crystal, symmetry, case, theory, remark, result
SnTa8(110), #139, 6.9 Å thick film, LDA, doubtful: it includes the strain energy of another functional's geometry, surface energy per unit area 3.36 J m⁻²
RbKS, Pnma, "(100) surface, 12.2 Å film", N12-SX, -, theoretical bandgap energy 2.09 eV
HgAgSI, #51, "I-site Te (6-fold site), 1 in every 8 substituted", mBJ, -, total spin magnetic moment of the cell 1 μB; maximum atom-resolved spin moment 0.334 μB
SnZr2Hf2S10, #12, "sheet, 1L", HSE06+D3(BJ), -, E_vac − E_VBM 7.15 eV